Calculated properties

3C-SiC (space group F-43m), Zn on Si's site, 3C polytype, charge -1, spin 1/2, about C3v symmetry, nucleus: Zn with 4 C at 2.01 to 2.19 Å, part of the defect, 2.19 Å from the atom with the most spin | PBEsol on HSE06 geometries | quadrupole coupling eQVzz/h of ⁶⁷Zn: 43.9 MHz | net spin on the atom (in its Voronoi cell): 0.078 electrons
alpha-GaN, Mn–Zn complex (Mn_Ga–Zn_Ga), charge 0, spin 3/2, about Cs symmetry, nucleus: Zn with 4 N at 2.00 to 2.13 Å, part of the defect, 3.2 Å from the atom with the most spin | PBEsol on HSE06 geometries | quadrupole coupling eQVzz/h of ⁶⁷Zn: 22.9 MHz | net spin on the atom (in its Voronoi cell): 0.004 electrons
monoclinic InGaZnO4 (space group P2/m), N–W complex (N_O–W_In), Ga and Zn ordered in rows, charge +1, spin 1/2, on the In site with 6 O at a mean 2.19 Å and the O site with 1 Ga and 3 In at a mean 2.15 Å, about Cs symmetry, nucleus: Zn with 4 O at 1.96 to 2.02 Å, 3.64 Å from the atom with the most spin, mean of 2 alike | HSE (remark: sensitive to the k-mesh) | quadrupole coupling eQVzz/h of ⁶⁷Zn: 5.77 MHz | field-gradient asymmetry η: 0.22 | net spin on the atom (in its Voronoi cell): 0.001 electrons | net s spin on the atom (in its PAW sphere): 0.001 electrons | net p spin on the atom (in its PAW sphere): 0.001 electrons
boron nitride (space group F-43m, cubic), boron-site zinc, charge +1, spin 1, about C3v symmetry, nucleus: Zn with 4 N at 1.79 to 1.83 Å, part of the defect, 1.83 Å from the atom with the most spin | PBEsol on HSE06 geometries | quadrupole coupling eQVzz/h of ⁶⁷Zn: -35.1 MHz | net spin on the atom (in its Voronoi cell): 0.129 electrons